Computed values

Task: estimate the PBEsol result for monoclinic As₂In₄NP (space group Cm) (remark: without LO-TO splitting).
Answer: highest optical phonon frequency at Γ 451 cm⁻¹

Task: estimate the SevenNet-0 (machine-learned potential) result for tetragonal HfSe₄Si (space group P-4m2) (remark: without LO-TO splitting).
Answer: highest optical phonon frequency at Γ 283 cm⁻¹